{"compound": "Hf2SSe3", "system": "sheet, +6% biaxial strain in its plane", "method": "GGA-PBE", "calculated band gap [eV]": 1.27}
{"compound": "rhombohedral ordered In₁.₅Ga₀.₅S₃", "space_group": "#146", "method": "SCAN", "mean electron mass [electron masses]": 0.08}